r²SCAN+rVV10 gives ZrMo2O8 (C2/m) a root-mean-square displacement of oxygen atoms along a at 298 K of 0.131 Å, a root mean square displacement (RMSD) of O along the crystallographic b axis at 298 K of 0.118 Å and a 298 K rms displacement ⟨u_c²⟩^(1/2) of oxygen atoms of 0.140 Å.
r²SCAN+rVV10 gives K2TcI6 (P21/c) a root-mean-square displacement of iodine atoms along a at 298 K of 0.180 Å, a root mean square displacement (RMSD) of I along the crystallographic b axis at 298 K of 0.184 Å and a 298 K rms displacement ⟨u_c²⟩^(1/2) of iodine atoms of 0.179 Å.
DFT-r2SCAN gives ordered Cs2K0.5Li0.5GaF6 (R-3m) a 298 K rms displacement ⟨u_c²⟩^(1/2) of gallium atoms of 0.096 Å, a root-mean-square displacement of gallium perpendicular to the c axis at 298 K of 0.102 Å, a 298 K rms displacement ⟨u_c²⟩^(1/2) of fluorine atoms of 0.141 Å and a root-mean-square displacement of fluorine perpendicular to the c axis at 298 K of 0.142 Å.
r²SCAN+rVV10 predicts that Cs2Mn3S4 (Ibam) has a root-mean-square displacement of cesium atoms along a at 298 K of 0.136 Å, a root mean square displacement (RMSD) of Cs along the crystallographic b axis at 298 K of 0.130 Å, a 298 K rms displacement ⟨u_c²⟩^(1/2) of cesium atoms of 0.132 Å, a root-mean-square displacement of manganese atoms along a at 298 K of 0.104 Å, a root mean square displacement (RMSD) of Mn along the crystallographic b axis at 298 K of 0.107 Å and a 298 K rms displacement ⟨u_c²⟩^(1/2) of manganese atoms of 0.114 Å.
DFT-r2SCAN predicts that Rb2Pd3S4 (Fmmm) has a root-mean-square displacement of rubidium atoms along a at 298 K of 0.180 Å, a root mean square displacement (RMSD) of Rb along the crystallographic b axis at 298 K of 0.178 Å, a 298 K rms displacement ⟨u_c²⟩^(1/2) of rubidium atoms of 0.177 Å, a root-mean-square displacement of palladium atoms along a at 298 K of 0.126 Å, a root mean square displacement (RMSD) of Pd along the crystallographic b axis at 298 K of 0.110 Å and a 298 K rms displacement ⟨u_c²⟩^(1/2) of palladium atoms of 0.152 Å.
r²SCAN+rVV10 gives Ca3Cu2O4Br2 (I4/mmm) a 298 K rms displacement ⟨u_c²⟩^(1/2) of bromine atoms of 0.105 Å and a root-mean-square displacement of bromine perpendicular to the c axis at 298 K of 0.106 Å.
DFT-r2SCAN predicts that BaPdO3 (P63cm) has a 298 K rms displacement ⟨u_c²⟩^(1/2) of barium atoms of 0.106 Å, a root-mean-square displacement of barium perpendicular to the c axis at 298 K of 0.091 Å, a 298 K rms displacement ⟨u_c²⟩^(1/2) of palladium atoms of 0.060 Å, a root-mean-square displacement of palladium perpendicular to the c axis at 298 K of 0.077 Å, a 298 K rms displacement ⟨u_c²⟩^(1/2) of oxygen atoms of 0.084 Å and a root-mean-square displacement of oxygen perpendicular to the c axis at 298 K of 0.096 Å.
r²SCAN+rVV10 predicts that Ba2SnTe3 (P-3m1) has a 298 K rms displacement ⟨u_c²⟩^(1/2) of barium atoms of 0.122 Å, a root-mean-square displacement of barium perpendicular to the c axis at 298 K of 0.110 Å, a 298 K rms displacement ⟨u_c²⟩^(1/2) of tin atoms of 0.160 Å, a root-mean-square displacement of tin perpendicular to the c axis at 298 K of 0.208 Å, a 298 K rms displacement ⟨u_c²⟩^(1/2) of tellurium atoms of 0.112 Å and a root-mean-square displacement of tellurium perpendicular to the c axis at 298 K of 0.118 Å.
DFT-r2SCAN gives Y6Al2SiS14 (P3) a 298 K rms displacement ⟨u_c²⟩^(1/2) of sulfur atoms of 0.094 Å and a root-mean-square displacement of sulfur perpendicular to the c axis at 298 K of 0.087 Å.
DFT-r2SCAN predicts that Ca3InN3 (Cmcm) has a root-mean-square displacement of nitrogen atoms along a at 298 K of 0.084 Å, a root mean square displacement (RMSD) of N along the crystallographic b axis at 298 K of 0.090 Å and a 298 K rms displacement ⟨u_c²⟩^(1/2) of nitrogen atoms of 0.092 Å.
DFT-r2SCAN gives LaBO3 (Pnma) a root-mean-square displacement of lanthanum atoms along a at 298 K of 0.073 Å, a root mean square displacement (RMSD) of La along the crystallographic b axis at 298 K of 0.070 Å, a 298 K rms displacement ⟨u_c²⟩^(1/2) of lanthanum atoms of 0.069 Å, a root-mean-square displacement of boron atoms along a at 298 K of 0.079 Å, a root mean square displacement (RMSD) of B along the crystallographic b axis at 298 K of 0.072 Å and a 298 K rms displacement ⟨u_c²⟩^(1/2) of boron atoms of 0.076 Å.
DFT-r2SCAN gives CdGeO3 ilmenite (R-3) a 298 K rms displacement ⟨u_c²⟩^(1/2) of cadmium atoms of 0.082 Å, a root-mean-square displacement of cadmium perpendicular to the c axis at 298 K of 0.078 Å, a 298 K rms displacement ⟨u_c²⟩^(1/2) of germanium atoms of 0.069 Å, a root-mean-square displacement of germanium perpendicular to the c axis at 298 K of 0.059 Å, a 298 K rms displacement ⟨u_c²⟩^(1/2) of oxygen atoms of 0.081 Å and a root-mean-square displacement of oxygen perpendicular to the c axis at 298 K of 0.074 Å.
DFT-r2SCAN predicts that BaI2·2H2O (C2/c) has a root-mean-square displacement of hydrogen atoms along a at 298 K of 0.213 Å, a root mean square displacement (RMSD) of H along the crystallographic b axis at 298 K of 0.213 Å, a 298 K rms displacement ⟨u_c²⟩^(1/2) of hydrogen atoms of 0.233 Å, a root-mean-square displacement of iodine atoms along a at 298 K of 0.143 Å, a root mean square displacement (RMSD) of I along the crystallographic b axis at 298 K of 0.146 Å and a 298 K rms displacement ⟨u_c²⟩^(1/2) of iodine atoms of 0.164 Å.
DFT-r2SCAN gives KSbClF3 (Pbca) a root-mean-square displacement of chlorine atoms along a at 298 K of 0.153 Å, a root mean square displacement (RMSD) of Cl along the crystallographic b axis at 298 K of 0.169 Å, a 298 K rms displacement ⟨u_c²⟩^(1/2) of chlorine atoms of 0.174 Å, a root-mean-square displacement of fluorine atoms along a at 298 K of 0.159 Å, a root mean square displacement (RMSD) of F along the crystallographic b axis at 298 K of 0.166 Å and a 298 K rms displacement ⟨u_c²⟩^(1/2) of fluorine atoms of 0.186 Å.
DFT-r2SCAN gives Ba3MgIr2O9 (P-3m1) a 298 K rms displacement ⟨u_c²⟩^(1/2) of barium atoms of 0.072 Å, a root-mean-square displacement of barium perpendicular to the c axis at 298 K of 0.073 Å, a 298 K rms displacement ⟨u_c²⟩^(1/2) of magnesium atoms of 0.074 Å, a root-mean-square displacement of magnesium perpendicular to the c axis at 298 K of 0.074 Å, a 298 K rms displacement ⟨u_c²⟩^(1/2) of iridium atoms of 0.049 Å and a root-mean-square displacement of iridium perpendicular to the c axis at 298 K of 0.050 Å.
DFT-r2SCAN gives CdP2O6 (C2/c) a root-mean-square displacement of oxygen atoms along a at 298 K of 0.126 Å, a root mean square displacement (RMSD) of O along the crystallographic b axis at 298 K of 0.127 Å and a 298 K rms displacement ⟨u_c²⟩^(1/2) of oxygen atoms of 0.124 Å.
r²SCAN+U gives MgZnCoF6 (P-31c) a 298 K rms displacement ⟨u_c²⟩^(1/2) of magnesium atoms of 0.078 Å, a root-mean-square displacement of magnesium perpendicular to the c axis at 298 K of 0.080 Å, a 298 K rms displacement ⟨u_c²⟩^(1/2) of zinc atoms of 0.097 Å, a root-mean-square displacement of zinc perpendicular to the c axis at 298 K of 0.077 Å, a 298 K rms displacement ⟨u_c²⟩^(1/2) of cobalt atoms of 0.096 Å and a root-mean-square displacement of cobalt perpendicular to the c axis at 298 K of 0.074 Å.
r²SCAN+U predicts that KGe2V3O9 (P63/mmc) has a 298 K rms displacement ⟨u_c²⟩^(1/2) of oxygen atoms of 0.095 Å and a root-mean-square displacement of oxygen perpendicular to the c axis at 298 K of 0.109 Å.
DFT-r2SCAN gives W2N (P63/mmc) a 298 K rms displacement ⟨u_c²⟩^(1/2) of tungsten atoms of 0.045 Å, a root-mean-square displacement of tungsten perpendicular to the c axis at 298 K of 0.049 Å, a 298 K rms displacement ⟨u_c²⟩^(1/2) of nitrogen atoms of 0.062 Å and a root-mean-square displacement of nitrogen perpendicular to the c axis at 298 K of 0.059 Å.
r²SCAN+U gives Na2MnCl4 (Pbam) a root-mean-square displacement of sodium atoms along a at 298 K of 0.151 Å, a root mean square displacement (RMSD) of Na along the crystallographic b axis at 298 K of 0.204 Å, a 298 K rms displacement ⟨u_c²⟩^(1/2) of sodium atoms of 0.143 Å, a root-mean-square displacement of manganese atoms along a at 298 K of 0.139 Å, a root mean square displacement (RMSD) of Mn along the crystallographic b axis at 298 K of 0.124 Å and a 298 K rms displacement ⟨u_c²⟩^(1/2) of manganese atoms of 0.120 Å.
DFT-r2SCAN predicts that Cu2FeSiSe4 (I-42m) has a 298 K rms displacement ⟨u_c²⟩^(1/2) of selenium atoms of 0.097 Å and a root-mean-square displacement of selenium perpendicular to the c axis at 298 K of 0.098 Å.
r²SCAN+rVV10 gives Cs6CaS4 (P63mc) a 298 K rms displacement ⟨u_c²⟩^(1/2) of cesium atoms of 0.188 Å, a root-mean-square displacement of cesium perpendicular to the c axis at 298 K of 0.170 Å, a 298 K rms displacement ⟨u_c²⟩^(1/2) of calcium atoms of 0.143 Å, a root-mean-square displacement of calcium perpendicular to the c axis at 298 K of 0.129 Å, a 298 K rms displacement ⟨u_c²⟩^(1/2) of sulfur atoms of 0.165 Å and a root-mean-square displacement of sulfur perpendicular to the c axis at 298 K of 0.152 Å.
DFT-r2SCAN gives BaZnSn (P63/mmc) a 298 K rms displacement ⟨u_c²⟩^(1/2) of barium atoms of 0.113 Å, a root-mean-square displacement of barium perpendicular to the c axis at 298 K of 0.110 Å, a 298 K rms displacement ⟨u_c²⟩^(1/2) of zinc atoms of 0.132 Å, a root-mean-square displacement of zinc perpendicular to the c axis at 298 K of 0.102 Å, a 298 K rms displacement ⟨u_c²⟩^(1/2) of tin atoms of 0.127 Å and a root-mean-square displacement of tin perpendicular to the c axis at 298 K of 0.090 Å.
DFT-r2SCAN predicts that MgZnZrO4 (Imma) has a root-mean-square displacement of magnesium atoms along a at 298 K of 0.073 Å, a root mean square displacement (RMSD) of Mg along the crystallographic b axis at 298 K of 0.079 Å, a 298 K rms displacement ⟨u_c²⟩^(1/2) of magnesium atoms of 0.076 Å, a root-mean-square displacement of zinc atoms along a at 298 K of 0.077 Å, a root mean square displacement (RMSD) of Zn along the crystallographic b axis at 298 K of 0.078 Å and a 298 K rms displacement ⟨u_c²⟩^(1/2) of zinc atoms of 0.078 Å.